Calculated properties

r2SCAN+rVV10 run on single Au adatom on bare wurtzite ZnO(10-10), before reaction with the surface (remark: this method missed its lab check) finished: energy gain on adsorption of an isolated atom, E(slab) + E(free atom) − E(adatom/slab) = 1.76 eV
rev-vdW-DF2 run on single Pt adatom on monolayer h-BN, before reaction with the surface (remark: the same calculation in r2SCAN+rVV10 missed its lab check; the program warned about an electronic state) finished: energy gain on adsorption of an isolated atom, E(slab) + E(free atom) − E(adatom/slab) = 1.81 eV
GGA-PBEsol run on single Cu atom adsorbed on TiN(111) with a complete F overlayer at the bulk-continuation N sites, before reaction with the surface (remark: the same calculation in r2SCAN+rVV10 missed its lab check; an idealized termination) finished: energy gain on adsorption of an isolated atom, E(slab) + E(free atom) − E(adatom/slab) = 0.07 eV
rev-vdW-DF2 run on single Cu adatom on α-cristobalite SiO2(101) with 4.9 Si-H per nm², before reaction with the surface (remark: the same calculation in r2SCAN+rVV10 missed its lab check) finished: energy gain on adsorption of an isolated atom, E(slab) + E(free atom) − E(adatom/slab) = 0.17 eV
GGA-PBEsol run on isolated Co atom on 2×1-reconstructed Si(100) with each dimer atom capped by one H, not restricted to non-reactive adsorption (remark: the same calculation in r2SCAN+rVV10 missed its lab check; it reacts with the surface, and a lower structure may well be missing) finished: energy gain on adsorption of an isolated atom, E(slab) + E(free atom) − E(adatom/slab) = 4.93 eV
RPBE run on isolated Cu adatom on Ti(0001), before reaction with the surface (remark: the same calculation in r2SCAN+rVV10 missed its lab check; the slab's magnetism may be an artefact) finished: energy gain on adsorption of an isolated atom, E(slab) + E(free atom) − E(adatom/slab) = 3.04 eV
RPBE run on single cobalt atom on the ruthenium (0001) surface covered by a full monolayer of hydrogen at fcc hollow sites, not restricted to non-reactive adsorption (remark: the same calculation in r2SCAN+rVV10 missed its lab check; it reacts with the surface, and a lower structure may well be missing) finished: energy gain on adsorption of an isolated atom, E(slab) + E(free atom) − E(adatom/slab) = 2.52 eV
GGA-PBEsol run on single In adatom on hydroxylated α-Al2O3(0001), with 15.3 bridging OH per nm², before reaction with the surface (remark: the same calculation in r2SCAN+rVV10 missed its lab check) finished: energy gain on adsorption of an isolated atom, E(slab) + E(free atom) − E(adatom/slab) = 0.87 eV
RPBE run on single adsorbed aluminum atom on the uncovered (100) facet of c-TaN in its distorted geometry, before reaction with the surface (remark: the same calculation in r2SCAN+rVV10 missed its lab check; a soft, vacancy-free slab, unlike the real crystal) finished: energy gain on adsorption of an isolated atom, E(slab) + E(free atom) − E(adatom/slab) = 2.62 eV
r2SCAN+rVV10 run on Al adatom on bare GaN(10-10), before reaction with the surface (remark: this method missed its lab check) finished: energy gain on adsorption of an isolated atom, E(slab) + E(free atom) − E(adatom/slab) = 3.09 eV
GGA-PBEsol run on single Cu adatom on β-Si3N4(0001) with 6.0 Si-H and 6.0 NH per nm², before reaction with the surface (remark: the same calculation in r2SCAN+rVV10 missed its lab check) finished: energy gain on adsorption of an isolated atom, E(slab) + E(free atom) − E(adatom/slab) = 0.94 eV
rev-vdW-DF2 run on single Mo adatom on a free monolayer of MoS2, with one top S in 16 missing, before reaction with the surface (remark: the same calculation in r2SCAN+rVV10 missed its lab check) finished: energy gain on adsorption of an isolated atom, E(slab) + E(free atom) − E(adatom/slab) = 4.23 eV